formula; symmetry; theory; shear modulus G [GPa]; tensile modulus [GPa]
trigonal Mn5MoO13; No. 147; r²SCAN+U+rVV10; 33; 81